Simulation summary

| compound | symmetry | theory | remark | ΔHf [eV/atom] |
|---|---|---|---|---|
| Nb3Co2NiSi3 | No. 156 | DFT-LDA | doubtful: it includes the strain energy of another functional's geometry | -0.33 |